First-principles data

LaGaAsBi (space group C2221), at p = 0.5 GPa by r²SCAN => volume 27 Å³ per atom
Ga4Al4Sb5As3 (space group P3m1) by r2SCAN0 => calculated band gap 1.0 eV
titanium tungsten carbide (Ti3W3C4) (space group P3m1) by optPBE-vdW => volume 12 Å³ per atom
SrNiSO6 (space group P312), ε_biax = +1% in the (0001) plane by PET-OMAD-S (machine-learned potential) => energy relative to the unstrained cell 2.216 meV/atom, mean in-plane stress, positive in tension 3.090 GPa
barium silver arsenide (BaAg2As2) (space group I4/mmm) by MS-B86bl => density of states within about 0.2 eV of the Fermi level 0.378 states/eV per atom
intermetallic CuNi3Sn3 (space group Cm) by PBEsol => calculated band gap 0.0 eV
CaGaPb (space group P63/mmc) by SevenNet-l3i5 (machine-learned potential) => volume 27 Å³ per atom
intermetallic TaNbW2Co8 (space group P3m1) by PET-OMat-S (machine-learned potential) => bulk modulus 222 GPa